- cleavage of CH3CHCH2* into CH3CCH2* and H* on the Al/Cu-terminated (101) surface of θ-phase CuAl2: rev-vdW-DF2 (remark: this method missed its lab check) activation barrier from the adsorbed reactant 1.12 eV, energy of the transition state relative to the gas-phase reactant 0.71 eV